- Al2GeTe2 (No. 156): r²SCAN+rVV10 volumetric mass density 4.32 g cm⁻³, energy above the lowest-energy combination of other phases 1 meV atom⁻¹, energy of cohesion 3.69 eV/atom
- CdZnTe2 (No. 122): r²SCAN+rVV10 volumetric mass density 5.77 g cm⁻³, energy of cohesion 2.53 eV/atom